Crystal, Space group, System, Method, Remark, Energy of the overall reaction per atom removed [eV]
(-111) surface of HfF₄, -, "reaction Hf* + 4 F* + 3 HNMe2(g) → Hf vacancy + HfF(NMe2)3(g) + 3 HF(g) at a top Hf atom (originally bonded to 6 F), lateral cell area of 1.78 nm²", r2SCAN+rVV10, this method missed its lab check on which materials etch, 6.41
fluorinated m-ZrO₂(-111) with 18.0 F/nm², -, "reaction Zr* + 4 F* + 4 CH4(g) → Zr vacancy + Zr(CH3)4(g) + 4 HF(g) at a top Zr atom (originally bonded to 6 F; already out on the surface, 6.4 Å from its lattice site), reconstructed surface, 1.33 nm² cell", ωB97M-V//r2SCAN+rVV10, "r2SCAN+rVV10 missed its lab check on which materials etch; the surface has many rebuilt forms, and lower ones may exist; the surface is metastable, as it has a lower form", 12.37
bulk LaCl3, P63/m, etch reaction LaCl3(s) + HBr(g) → LaCl2Br(g) + HCl(g), rev-vdW-DF2//r2SCAN+rVV10, only r2SCAN+rVV10 has a lab check's verdict, 3.15
a-ZrF₄, -, "reaction Zr* + 4 F* + 4 C2H6(g) → Zr vacancy + Zr(C2H5)4(g) + 4 HF(g) at a top Zr atom (originally bonded to 6 F), lateral cell area of 1.39 nm²", HSE06-D3(BJ)//r2SCAN+rVV10, r2SCAN+rVV10 missed its lab check on which materials etch; one site of one small amorphous model, 12.58
(10-14) surface of MnCl₂, -, "reaction Mn* + 2 Cl* + 2 CH3SH(g) → Mn vacancy + Mn(SCH3)2(g) + 2 HCl(g) at a top Mn atom (originally bonded to 5 Cl), lateral cell area of 1.58 nm²", HSE06-D3(BJ)//r2SCAN+rVV10, r2SCAN+rVV10 missed its lab check on which materials etch, 4.48
clean CaO(100) surface, -, "reaction Ca* + 2 CH3OH(g) → Ca vacancy holding 2 H + Ca(OCH3)2(g) at a top Ca atom (originally bonded to 5 O), lateral cell area of 1.37 nm²", ωB97M-V//r2SCAN+rVV10, r2SCAN+rVV10 missed its lab check on which materials etch, 2.08
(10-14) surface of MgCl₂, -, "reaction Mg* + 2 Cl* + 2 SMe2(g) → Mg vacancy + MgCl2(SMe2)2(g) at a top Mg atom (originally bonded to 5 Cl), lateral cell area of 1.56 nm²", r2SCAN+rVV10, not checked against measurements, 1.39
fluorinated (110) surface of rutile SnO₂ bearing 9.3 F atoms per nm², -, "reaction Sn* + 4 F* + 4 HBr(g) → Sn vacancy + SnBr4(g) + 4 HF(g) at a top Sn atom (originally bonded to 5 O and 1 F), lateral cell area of 1.29 nm²", ωB97M-V//r2SCAN+rVV10, r2SCAN+rVV10 missed its lab check on which materials etch; sensitive to the slab's thickness, 3.74
ZnF₂ (bulk), P42/mnm, etch reaction ZnF2(s) + 2 CH3COOH(g) → Zn(CH3COO)2(g) + 2 HF(g), rev-vdW-DF2//r2SCAN+rVV10, only r2SCAN+rVV10 has a lab check's verdict, 1.79
LiF(100), -, "reaction Li* + F* + NH3(g) → Li vacancy + Li(NH2)(g) + HF(g) at a top Li atom (originally bonded to 5 F), 1.18 nm² cell", rev-vdW-DF2//r2SCAN+rVV10, r2SCAN+rVV10 missed its lab check on which materials etch, 5.42
PbF₂ (bulk), Fm-3m, etch reaction PbF2(s) + HNMe2(g) → PbF(NMe2)(g) + HF(g), RPBE//r2SCAN+rVV10, only r2SCAN+rVV10 has a lab check's verdict, 2.21
SnF₄ (bulk), I4/mmm, etch reaction SnF4(s) + 2 HCOOH(g) → SnF2(HCOO)2(g) + 2 HF(g), r2SCAN+rVV10, -, 1.55
ScF₃ (bulk), Pm-3m, etch reaction ScF3(s) + 3 CH3COOH(g) → Sc(CH3COO)3(g) + 3 HF(g), RPBE//r2SCAN+rVV10, only r2SCAN+rVV10 has a lab check's verdict, 2.55
CoCl₂(10-14) slab with one more CoCl₂ unit, -, "reaction Co* + 2 Cl* + 2 C2H6(g) → Co(C2H5)2(g) + 2 HCl(g) at the added Co atom (originally bonded to 4 Cl), lateral cell area of 1.49 nm²", HSE06-D3(BJ)//r2SCAN+rVV10, r2SCAN+rVV10 missed its lab check on which materials etch; another spin state is close in energy, 5.67
a-HfOF₂, -, "reaction Hf* + 4 F* + 4 C2H6(g) → Hf vacancy + Hf(C2H5)4(g) + 4 HF(g) at a top Hf atom (originally bonded to 6 F), lateral cell area of 1.39 nm²", r2SCAN+rVV10, this method missed its lab check on which materials etch; one site of one small amorphous model, 13.10
(111) surface of SrF₂, -, "reaction Sr* + 2 F* + 2 HCOOH(g) → Sr vacancy + Sr(HCOO)2(g) + 2 HF(g) at a top Sr atom (originally bonded to 7 F), lateral cell area of 1.29 nm²", ωB97M-V//r2SCAN+rVV10, r2SCAN+rVV10 missed its lab check on which materials etch, 6.00
CdF₂ (bulk), Fm-3m, etch reaction CdF2(s) + CO(g) → CdF2(CO)(g), r2SCAN+rVV10, -, 3.07
InF₃ (bulk), R-3c, etch reaction InF3(s) + Hdmae(g) → InF2(dmae)(g) + HF(g) (dmae = 2-dimethylaminoethoxide), ωB97M-V//r2SCAN+rVV10, only r2SCAN+rVV10 has a lab check's verdict, 2.62
m-HfO₂(-111) chlorinated to 9.2 Cl per nm², -, "reaction Hf* + 4 Cl* + 3 H2O(g) → Hf vacancy + HfCl(OH)3(g) + 3 HCl(g) at a top Hf atom (originally bonded to 4 O and 3 Cl), lateral cell area of 1.31 nm²", HSE06-D3(BJ)//r2SCAN+rVV10, r2SCAN+rVV10 missed its lab check on which materials etch; includes the strain of a crowded layer; may include a rearrangement of the surface, 2.94
LaF₃ (bulk), P-3c1, etch reaction LaF3(s) + CF3COOH(g) → LaF2(CF3COO)(g) + HF(g), HSE06-D3(BJ)//r2SCAN+rVV10, only r2SCAN+rVV10 has a lab check's verdict, 4.11
(110) surface of MgF₂, -, "reaction Mg* + 2 F* + 2 HI(g) → Mg vacancy + MgI2(g) + 2 HF(g) at a top Mg atom (originally bonded to 5 F), lateral cell area of 1.58 nm²", HSE06-D3(BJ)//r2SCAN+rVV10, r2SCAN+rVV10 missed its lab check on which materials etch, 5.19
(110) surface of CuCl, -, "reaction Cu* + Cl* + N2H4(g) → Cu vacancy + CuCl(N2H4)(g) at a top Cu atom (originally bonded to 3 Cl), lateral cell area of 1.60 nm²", ωB97M-V//r2SCAN+rVV10, "not checked against measurements; the whole slab distorted, so it may not be the real surface", 1.02
AlF₃ (bulk), R-3c, etch reaction AlF3(s) + 3 CH3COOH(g) → Al(CH3COO)3(g) + 3 HF(g), HSE06-D3(BJ)//r2SCAN+rVV10, only r2SCAN+rVV10 has a lab check's verdict, 2.73
(110) surface of CuBr, -, "reaction Cu* + Br* + 2 pyridine(g) → Cu vacancy + CuBr(py)2(g) (py = pyridine) at a top Cu atom (originally bonded to 3 Br), lateral cell area of 1.78 nm²", rev-vdW-DF2//r2SCAN+rVV10, "not checked against measurements; the whole slab distorted, so it may not be the real surface", 0.08